{"formula": "ScBa2BiO6", "sg": "P4/mmm", "xc": "SevenNet-0 (machine-learned potential)", "remark": "without LO-TO splitting", "highest-frequency Γ mode without LO–TO splitting [cm⁻¹]": 528}
{"formula": "GaAlPAs", "sg": "P3m1", "case": "under biaxial strain of -0.5% in the (0001) plane", "xc": "GGA-PBEsol", "lattice parameter along the a axis [Å]": 3.905, "c lattice constant [Å]": 12.93, "density [g/cm3]": 3.939, "mean nearest-neighbour (NN) spacing [Å]": 2.390, "shortest center-to-vertex distance in the Ga coordination polyhedron [Å]": 2.365, "first-shell Ga bond distance (max.) [Å]": 2.449}
{"formula": "Fe3Co2Ni", "sg": "Cmmm", "case": "ε_[010] = -0.5%, uniaxial", "xc": "GGA-PBE", "mean atomic volume [Å3/atom]": 11.5}
{"formula": "ScAl2GaO6", "sg": "R3", "case": "+2.25% shear, axes [1-100] and [0001]", "xc": "GGA-PBEsol", "E_strained − E_unstrained [meV atom⁻¹]": 1.453, "shearing stress [GPa]": 2.140}